DFT results

Compound	System	Functional	Remark	O K-edge absorption onset at a cross section of 0.25 Mb [eV]	Intensity-weighted mean energy of the O K-edge absorption (528–548 eV) [eV]	Photon energy of the 1st of 2 absorption maxima at the oxygen K edge [eV]	Energy position of oxygen K-edge XANES peak 2 of 2 [eV]
InGaZnO₄ (amorphous)	O atom (of a hydroxyl; neighbours Ga at 1.88 Å (which has 4 O), Zn at 2.09 Å (5 O), Zn at 2.25 Å (5 O); H at 0.974 Å; 0.97 Å from the defect) at interstitial H (charge +1; as a hydroxyl; nearest metals Ga at 2.4 Å, Zn at 2.5 Å, Zn at 2.7 Å, Zn at 2.8 Å and Ga at 3.0 Å), spectral broadening 1 eV, measured ZnO peak used as the energy calibration standard	r²SCAN with half a core hole	such values missed their lab check; a learned potential made the glass	534.43	540.23	537.9	546.9